DFT results

Calculations on BiThTe (space group Cmcm) with r2SCAN+rVV10 yield a net moment of 0.0 μB/atom. Calculations on HgHf (space group P4/nmm, No. 129) with r2SCAN meta-GGA yield a net moment of 0.0 μB/atom. With r2SCAN meta-GGA, we obtain for HoLaO₂Te (space group I4mm, No. 107) (remark: 4f moments left out) a net moment of 0.0 μB/atom. Calculations on NiPtCuAl (space group P4/nmm) with r2SCAN meta-GGA yield a net moment of 0.0 μB/atom. Calculations on Rb3CuTiS4 (space group C2) with DFT-LDA yield a net moment of 0.0 μB/atom. Calculations on LiC2O2 (space group I-4) with r2SCAN meta-GGA yield a net moment of 0.0 μB/atom. Calculations on YB₃O₆ (space group C2, No. 5) with r2SCAN meta-GGA yield a net moment of 0.0 μB/atom. Calculations on Mg₂Y (space group I4/mmm, No. 139) with DFT (PBEsol) yield a net moment of 0.0 μB/atom.